Calculations on Sr4Nb2O9 in Immm with DFT (r2SCAN) yield a hole mass along the a-axis of 1.1 m_e. With r²SCAN+rVV10, we obtain for ScSI in Pmmn a hole mass along the a-axis of 0.23 m_e, a hole effective mass along the b axis of 1.0 m_e and an effective hole mass along the crystallographic c axis of 1.3 m_e. With r²SCAN+rVV10, we obtain for C16H14N2O4Pb in C2/c, No. 15 an effective mass of holes at an angle of 8° to [10−1] of 2.2 m_e, an effective mass of holes at an angle of 18° to [101] of 6.8 m_e and a hole effective mass along the b axis of 32 m_e. Calculations on alpha-La2O6W with DFT (r2SCAN) yield an effective hole mass along the crystallographic c axis of 5.3 m_e and a hole mass along the a-axis of 8.3 m_e. With r²SCAN+rVV10, we obtain for CeNp2S6Tl2 in C2/m, No. 12 a hole mass along the a-axis of 2.9 m_e, a hole effective mass along the b axis of 6.4 m_e and an effective mass of holes along c* of 12 m_e. With r²SCAN+rVV10, we obtain for Cl6NaPbSc in P-31c, No. 163 a m_h* (ab plane) of 2.8 m_e and an effective hole mass along the crystallographic c axis of 8.9 m_e. Calculations on Li4Se4Ti in I-42m, No. 121 with DFT (r2SCAN) yield a m_h* (ab plane) of 1.7 m_e and an effective hole mass along the crystallographic c axis of 6.5 m_e. With r²SCAN+rVV10, we obtain for Ba2Bi3Ca2 in C2/m, No. 12 a hole effective mass along the b axis of 0.35 m_e and a hole mass along the a-axis of 1.9 m_e. Calculations on Na2TlRuCl8 in P2/m with r²SCAN+rVV10 yield an effective mass of holes at an angle of 4° to [101] of 6.8 m_e and an effective mass of holes at an angle of 7° to [10−1] of 21 m_e. With r²SCAN+rVV10, we obtain for Se4TeTi in Imma, No. 74 an effective hole mass along the crystallographic c axis of 0.082 m_e, a hole mass along the a-axis of 0.17 m_e and a hole effective mass along the b axis of 0.21 m_e. With DFT (r2SCAN), we obtain for NaPF6·H2O in Pnna, No. 52 a hole effective mass along the b axis of 9.8 m_e. With DFT (r2SCAN), we obtain for O13Pb4RhSb3 in R3m, No. 160 a m_h* (ab plane) of 1.4 m_e and an effective hole mass along the crystallographic c axis of 7.5 m_e. With DFT (r2SCAN), we obtain for NbO6RbU in Imma, No. 74 an effective hole mass along the crystallographic c axis of 2.1 m_e, a hole effective mass along the b axis of 2.5 m_e and a hole mass along the a-axis of 4.0 m_e. With DFT (r2SCAN), we obtain for FeGaH6Na in P312, No. 149 a m_h* (ab plane) of 20 m_e and an effective hole mass along the crystallographic c axis of 49 m_e. Calculations on BrClFSm in R3m, No. 160 with r²SCAN+rVV10 yield a m_h* (ab plane) of 2.5 m_e and an effective hole mass along the crystallographic c axis of 1.3 m_e. With r²SCAN+rVV10, we obtain for Cl6FrTa in C2/c, No. 15 a hole effective mass at 18 degrees from the direction perpendicular to the ab plane of 5.1 m_e, a hole effective mass along the b axis of 12 m_e and an effective hole mass along a direction 18° from the a axis of 13 m_e. Calculations on Cl6In2LaNa in R3, No. 146 with r²SCAN+rVV10 yield a m_h* (ab plane) of 7.5 m_e and an effective hole mass along the crystallographic c axis of 1.9 m_e. With r²SCAN+U, we obtain for AsLi2Ni3O8 in R-3, No. 148 a m_h* (ab plane) of 2.4 m_e and an effective hole mass along the crystallographic c axis of 1.7 m_e. With DFT (r2SCAN), we obtain for Sc2S3 in R-3 a m_h* (ab plane) of 0.50 m_e and an effective hole mass along the crystallographic c axis of 2.4 m_e. Calculations on F2Pd in P21/c, No. 14 with DFT (r2SCAN) yield a hole effective mass along the b axis of 2.5 m_e, an effective hole mass along a direction 5° from the a axis of 3.8 m_e and a hole effective mass at 5 degrees from the direction perpendicular to the ab plane of 12 m_e. With DFT (r2SCAN), we obtain for Na2Rh2SnO6 in C2/m a hole effective mass along the b axis of 4.5 m_e, an effective hole mass along a direction 4° from the a axis of 5.5 m_e and a hole effective mass at 4 degrees from the direction perpendicular to the ab plane of 38 m_e. With r²SCAN+rVV10, we obtain for K2Cr2USe6 in C2/m a hole mass along the a-axis of 2.2 m_e, a hole effective mass along the b axis of 14 m_e and an effective mass of holes along c* of 46 m_e. Calculations on AlBa2S5Sc in Cmc21, No. 36 with r²SCAN+rVV10 yield a hole effective mass along the b axis of 1.6 m_e, a hole mass along the a-axis of 3.2 m_e and an effective hole mass along the crystallographic c axis of 3.2 m_e. Calculations on C8H16Cl2S2Se in C2/c, No. 15 with r²SCAN+rVV10 yield an effective hole mass along the crystallographic c axis of 2.4 m_e.